Computed values

## gaseous GaHBr, name: bromohydridogallium
ωB97X-D3(BJ) results
energy of zero-point vibrations: 0.163 eV

## low-density a-InGaZnO4 (ρ = 4.75 g/cm³), O atom (bonded to 3 In; 3.60 Å from the defect) at interstitial H (charge -1; as a hydroxyl; nearest metals Zn at 2.4 Å, In at 2.5 Å, Zn at 2.5 Å, Zn at 2.9 Å and Ga at 3.1 Å)
HSE06 on r2SCAN geometries results
remark: such values missed their lab check; a learned potential made the glass; metals trap two of the electrons, and in HSE06 such forms are almost never as stable as charge +1
oxygen-17 quadrupolar coupling C_Q: 6.23 MHz

## amorphous SiBCN with 8% H (modelled as Si28B24N54C8H10), reaction B-C + H2 → B-H + H-C of one molecule with one B-C bond, lowest found in a search over such bonds
PBE0-D3(BJ) on r2SCAN+rVV10 geometries results
remark: the same calculation in r2SCAN+rVV10 missed its lab check on reaction energies; the glass is a bond-switching model; this glass's gap and easiest reactions may be those of defects; the attacked bond doesn't fully break
overall reaction energy from the free gas molecule and guest-free glass to the product (negative if downhill): -1.52 eV

## Hf(NEtMe)4 adsorbed on a free monolayer of h-BN, coverage 0.74 per nm², intact
ωB97M-V//r2SCAN+rVV10 results
remark: not checked against measurements
binding energy to the surface (negative if bound): -0.88 eV

## Si2Cl6 adsorbed on Si-terminated hexagonal MoSi2(10-11)
optB88-vdW//rev-vdW-DF2 results
remark: the same calculation in rev-vdW-DF2 missed its lab check on binding energies
harmonic Gibbs free energy of adsorption at 10 Pa and 200 °C: 0.58 eV
harmonic Gibbs free energy of adsorption at 10 Pa and 300 °C: 0.84 eV
harmonic Gibbs free energy of adsorption at 10 Pa and 400 °C: 1.09 eV

## O vacancy occupied by two H in amorphous In-Ga-Zn oxide with In:Ga:Zn = 4:1:1
HSE06 (relaxed in HSE06) results
remark: a learned potential made the glass; not checked against measurements; in r2SCAN it would probably ionise first at some sites; a larger cell would probably lower r2SCAN's barrier at most sites
site-to-site SD of min. single-hop barrier (2 metal-bound H → H2, charge 0): 0.53 eV

## gas-phase dissociative electron attachment e⁻ + tBuCl → CH3CClCH3 + CH3⁻, parent molecule: tert-butyl chloride
r2SCAN-D4//ωB97X-D3(BJ) results
remark: not checked against measurements
minimum energy thermochemically required for the reaction at 0 K: 3.38 eV

## gas-phase reaction SiMe3(OEt) + HF → SiMe2F(OEt) + CH4
PBE0-D3(BJ) results
remark: not checked against measurements; the barrier from the reactants' complex may be much higher
ΔH‡ (298 K), one step, relative to separated reactants: 120.7 kJ/mol
ΔS_act at 298 K, 1 bar (one step, reactants at infinite separation): -153 J/(mol K)

## the gas-phase dissociative electron attachment e⁻ + AsCl2(OtBu) → AsCl(OtBu) + Cl⁻
ωB97M-V//ωB97X-D3(BJ) results
remark: not checked against measurements
minimum energy thermochemically required for the reaction at 0 K: -0.27 eV

## two-atom system of uncharged H and Ca in free space, lowest electronic state found, classical scattering, repulsive part of the potential, vs. center-of-mass energy
scalar-relativistic LDA results
remark: not checked against measurements
momentum-transfer cross section at 100 eV: 0.828 Å²
momentum-transfer cross section at 300 eV: 0.350 Å²
momentum-transfer cross section at 1000 eV: 0.102 Å²
momentum-transfer cross section at 3000 eV: 0.0267 Å²

## gas-phase dissociation Nb(OEt)2⁺ → Nb(OEt) + OEt⁺ (rearranged)
ωB97M-V//ωB97X-D3(BJ) results
remark: not checked against measurements
fragmentation energy at 0 K: 4.90 eV

## gas-phase dissociative ionization e⁻ + Mo(EtCp)(CO)(NO) → Mo(CO)(NO) + EtCp⁺ + 2 e⁻
B2GP-PLYP-D3(BJ)//ωB97X-D3(BJ) results
remark: not checked against measurements; the double hybrid and the other functionals disagree; a ground state's spin is unsure; spin-contaminated
minimum energy thermochemically required for the reaction at 0 K: 13.50 eV